Formula  Space group  Case  Theory  Remark  Net moment [μB per atom]
ordered LaCo<sub>2</sub>Mg<sub>0.5</sub>Zn<sub>0.5</sub>  Amm2  -  HSE06  -  0.82
Ti<sub>4</sub>TaCrB<sub>4</sub>  P3m1  -  r2SCAN  -  0.22
cesium manganese bromide  P6<sub>3</sub>/mmc  under biaxial strain of -2% in the (0001) plane  PBEsol  not the ground state  1.00
V2MnRu3  P4/mmm  -  WC  not the ground state  0.70
Ca<sub>2</sub>CrO<sub>4</sub>  I4/mmm  alternating spin-up and spin-down (110) planes  HSE06  -  0.00
Rh<sub>4</sub>NiPt<sub>5</sub>  P3m1  -  r2SCAN  -  0.84
Ba<sub>2</sub>IrCoCd<sub>4</sub>  Amm2  -  r2SCAN  -  0.19
Cr<sub>2</sub>MoZn<sub>12</sub>  I4/m  -  LDA  -  0.47